Computed values

r²SCAN gives RuCuGa2 (P4/mmm) an average net Bader charge per Ru atom of -0.66 e, an average net Bader charge per Cu atom of -0.11 e and an average net Bader charge per Ga atom of 0.38 e.
r2SCAN+rVV10 predicts that triclinic K$_2$Bi$_2$SeS$_3$ (P1, No. 1) has an average net Bader charge per K atom of 0.81 e, an average net Bader charge per Bi atom of 1.22 e, an average net Bader charge per Se atom of -0.95 e and an average net Bader charge per S atom of -1.03 e.
r²SCAN gives hexagonal W$_9$CoAl$_3$C$_3$ (P6$_3$/mmc, No. 194) an average net Bader charge per W atom of 0.23 e, an average net Bader charge per Co atom of -2.17 e, an average net Bader charge per Al atom of 1.83 e and an average net Bader charge per C atom of -1.80 e.
r²SCAN predicts that monoclinic HfIrZn$_{11}$ (C2/m, No. 12) has an average net Bader charge per Hf atom of 1.55 e, an average net Bader charge per Ir atom of -1.36 e and an average net Bader charge per Zn atom of -0.02 e.
r2SCAN+rVV10 predicts that monoclinic Nb$_2$PdSe$_2$S$_4$ (C2/m, No. 12) has an average net Bader charge per Pd atom of 0.28 e, an average net Bader charge per Nb atom of 1.82 e, an average net Bader charge per Se atom of -0.61 e and an average net Bader charge per S atom of -0.67 e.
r2SCAN+U gives tetragonal Ag$_3$Cu$_2$F$_7$ (I4/mmm, No. 139) an average net Bader charge per Ag atom of 0.81 e, an average net Bader charge per Cu atom of 1.45 e and an average net Bader charge per F atom of -0.76 e.
r2SCAN+rVV10 gives monoclinic IOCl (P2$_1$/c, No. 14) an average net Bader charge per I atom of 1.49 e, an average net Bader charge per Cl atom of -0.49 e and an average net Bader charge per O atom of -1.00 e.
r²SCAN predicts that Zr3Ir2 (P-3m1) has an average net Bader charge per Zr atom of 1.59 e and an average net Bader charge per Ir atom of -2.38 e.